DFT results

crystal  system  theory  remark  result
SiH2Cl2 on hydroxyl-covered monoclinic ZrO2 (-111) with μ1-OH, bridging OH and H2O densities of 2.3, 2.3 and 2.3 nm⁻², respectively  coverage 0.75 per nm², reacted: split into SiH2 (on O) and 2 × Cl (on Zr), 2 Si-Cl bonds opened  ωB97M-V//r2SCAN+rVV10  not checked against measurements; other products may be lower  adsorption energy with surface reaction, referenced to the gas-phase molecule (exothermic negative) -2.06 eV
H2Se adsorbed on bare C54-TiSi2(001)  coverage 0.64 per nm², reacted: split into SeH (on Si and Ti) and H (on Si and Ti), 1 Se-H bond opened  r2SCAN+rVV10  not checked against measurements; the thin slab distorts; the surface is metastable, as it has a lower form; other products may be lower  adsorption energy with surface reaction, referenced to the gas-phase molecule (exothermic negative) -1.98 eV
diamond cubic Si  defect pair of C in an interstitial position and Au at a substitutional site, total spin moment of 0 μB in the -1 charge state and 1 μB in the -2 charge state  DFT-HSE06  the same atoms are lower as another defect; the spin is unsure; may be a broken-symmetry spin state  mass-weighted structural difference ΔQ = (Σ mi ΔR_i²)^½ between charge states -1 and -2 1.37 amu^½ Å; maximum atomic displacement between charge states -1 and -2 0.08 Å
single Bi adatom at a close-packed step on the Al(100) surface  -  transition-state theory on RPBE with r2SCAN+rVV10's prefactor  the same calculation in r2SCAN+rVV10 missed its lab check on barriers; the prefactor is assumed, and may be tenfold off  exchange-mediated step-descent rate per path, 25 °C 7.8e-05 s⁻¹; exchange-mediated step-descent rate per path, 100 °C 0.14 s⁻¹; exchange-mediated step-descent rate per path, 250 °C 760 s⁻¹; exchange-mediated step-descent rate per path, 400 °C 88000 s⁻¹